Q: What does HISS give for N_O in amorphous In-Ga-Zn-O (In:Ga:Zn = 4:2:3) (at an O site originally bonded to Ga at 1.85 Å, In at 2.09 Å, In at 2.14 Å) (remark: a learned potential made the glass; not checked against measurements, and a related check on crystals missed; one site in one model; includes a lasting rearrangement of the glass)?
A: The (-/+) charge transition level below the CBM is 1.14 eV and the (-/+) charge transition level above the VBM is 2.01 eV.

Q: What does r²SCAN give for H interstitial in 4:1:1 (In:Ga:Zn) amorphous In-Ga-Zn oxide (charge +1, as a hydroxyl whose O is bonded to In at 2.19 Å, In at 2.20 Å, with the next O 1.72 Å from H) (remark: a learned potential made the glass; this method's wavenumbers just missed their lab check)?
A: The harmonic wavenumber of the O–H stretching mode is 3372 1/cm, the interatomic distance of the O–H bond is 0.983 Å and the q_Bader(H) is 0.61 e.